| compound | symmetry | system | method | result |
|---|---|---|---|---|
| In5Bi | R32 | (10-11) surface, ending in In over In and Bi | r2SCAN meta-GGA | work function 3.90 eV |
| orthorhombic silicon phosphide | - | substitutional C on the P site (CP), lattice site 4a (0 0.11 0.35), growth environment most favourable for its incorporation | r2SCAN+rVV10 with HSE06 band edges | formation energy with Fermi level at valence band top (charge +1) 2.30 eV; formation energy with Fermi level at valence band top (charge 0) 2.00 eV; formation energy with Fermi level at valence band top (charge -1) 2.91 eV |
| CdC10N2H8I2(010) surface | #65 | H2I termination above 2 H, from the bulk band edges | HSE06 hybrid DFT | ionization energy 5.73 eV |
| Rh2BaSi9(021) surface | #15 | Ba (out of BaRh) termination above Si, Rh (out of BaRh) and Si | r2SCAN meta-GGA | outer atoms move out from slab middle (Ba) -0.17 Å |